wurtzite gallium mononitride, tin diffusing interstitially, path: the lowest for long-range travel within one plane, charge +2; HSE06 hybrid DFT (remark: not checked against measurements); migration barrier Em: 1.28 eV
copper in #225, vacancy-mediated migration of iron, on Cu's site, paired with a vacancy of Cu; RPBE on r²SCAN geometries (remark: not checked against measurements); activation energy for migration in three dimensions: 0.73 eV; highest transition-state energy among the impurity hops, referenced to the ground-state impurity–vacancy complex: 0.73 eV; Eb(solute–vacancy), with Eb > 0 for attraction: 0.02 eV
niobium subnitride in #162, vacancy-mediated migration of silver, on Nb's site, paired with a vacancy of Nb; r2SCAN meta-GGA (remark: not checked against measurements; activation energies built on it missed their lab check); in-plane migration barrier, (001) plane: 3.37 eV; upper limit on the migration energy for diffusion in all three dimensions: 3.73 eV; highest transition-state energy among the impurity hops, referenced to the ground-state impurity–vacancy complex: 0.86 eV
Pt2Al3 in #164, aluminum vacancy defect; r2SCAN meta-GGA (remark: this method missed its lab check on diffusion in compounds); migration barrier perpendicular to the c axis: 1.25 eV; basal-plane diffusion activation energy Q, E_f + Em, stoichiometric composition at 300 °C: 2.97 eV; basal-plane migration barrier relative to the lowest metastable state on the path: 0.80 eV; migration energy Em (∥ c): 1.30 eV; Ea of diffusion along [001], formation energy included, stoichiometric material at 300 °C: 3.02 eV
α-calcium difluoride, phosphorus diffusing interstitially, path: the lowest for long-range travel within one plane, charge -1; r2SCAN meta-GGA (remark: not checked against measurements); migration barrier Em: 0.19 eV
diffusion of the Cu vacancy along the coincidence interface of Al-terminated θ-CuAl2(001) with O-terminated α-quartz SiO2(0001), matched at 3:5 surface cells, rotated by 15°, SiO2 strained by 3.5% and -0.4%; r2SCAN meta-GGA (remark: this method missed its lab check; an idealized interface); activation energy for migration along [010]: 2.04 eV; activation energy for migration along [-100]: 2.04 eV; lowest-direction migration energy relative to bulk: 1.21 eV; migration barrier in the easiest direction minus the bulk's, plus the segregation energy: 0.22 eV
MnP-type NiSi in Pnma, Ge migration by the vacancy mechanism, path: the lowest for long-range travel along one line, on Ni's site, paired with a vacancy of Ni; RPBE (remark: not checked against measurements); migration barrier Em: 2.10 eV
beta-trisilicon tetranitride, argon diffusing interstitially, path: the lowest for long-range travel along one line, charge 0; DFT (PBEsol) (remark: not checked against measurements); migration barrier Em: 0.05 eV; pressure derivative of the migration barrier, dE_m/dP: -0.1 Å³; strain derivative of the migration barrier for biaxial strain in the (001) plane (tensile positive): -6 meV/%; strain derivative of the migration barrier for uniaxial stress along [100] (tensile strain positive): -2 meV/%
RuSi in Pm-3m, interstitial Si; DFT (PBEsol) (remark: the same calculation in r2SCAN missed its lab check on diffusion in compounds; a lower path may exist); migration barrier Em: 0.28 eV; activation energy for diffusion (formation + migration), stoichiometric crystal at 300 °C: 6.67 eV
titanium disilicide in #70, vacancy-mediated migration of cobalt, on Ti's site, paired with a vacancy of Ti, axes a < b < c; r2SCAN meta-GGA (remark: not checked against measurements; a structure wasn't relaxed in its final electronic state; an upper bound; activation energies built on it missed their lab check); Em along [011]: 4.22 eV; upper limit on the migration energy for diffusion in all three dimensions: 4.23 eV; highest transition-state energy among the impurity hops, referenced to the ground-state impurity–vacancy complex: 2.46 eV
diffusion of the Co vacancy along the coincidence interface of Si-terminated CoSi2(111) with Si-terminated 3C-SiC(111), matched at 9:13 surface cells, rotated by 13.9°, SiC strained by 1.5% and 1.5%; DFT (PBEsol) (remark: the same calculation in r2SCAN missed its lab check; an idealized interface); activation energy for migration along [-101]: 2.53 eV; activation energy for migration along [1-21]: 2.53 eV; lowest-direction migration energy relative to bulk: -0.03 eV; migration barrier in the easiest direction minus the bulk's, plus the segregation energy: -0.84 eV
MgO in Fm-3m, B migration by the interstitial mechanism, path: the lowest for long-range travel, charge +3; r2SCAN meta-GGA (remark: not checked against measurements); migration barrier Em: 2.62 eV; pressure derivative of the migration barrier, dE_m/dP: 5.9 Å³; minimum ∂Em/∂ε_biax over orientations, (001) plane, tensile strain positive: -297 meV/%; strain derivative of the migration barrier for biaxial strain in the (001) plane (tensile positive), maximum over orientations: 21 meV/%; minimum strain derivative of the migration barrier over orientations, uniaxial stress along [110] (tensile strain positive): -224 meV/%; highest change in migration barrier per unit tensile strain over all orientations, uniaxial stress along [110]: 13 meV/%